DFT results

LAK on r²SCAN geometries run on amorphous InGaZnO4 (cooled at 270 K/ps), O atom (bonded to 3 Ga; 2.68 Å from the defect) at interstitial H (charge -1; as H on metal; nearest metals Ga at 1.6 Å, Ga at 2.3 Å, In at 2.5 Å, Ga at 3.0 Å and Ga at 3.2 Å) (remark: such values missed their lab check; a learned potential made the glass; usually not the lowest form at this charge) finished: quadrupole coupling C_Q of ¹⁷O = 6.31 MHz